ordered Zn$_{0.25}$Cd$_{0.75}$Te (P-43m) (uniaxial ε_[110] = -3.6%, ε$_{⊥}$ = 0) was studied in PBE, where its lowest optical phonon at the zone centre (negative if imaginary) equals -56.77 cm⁻¹.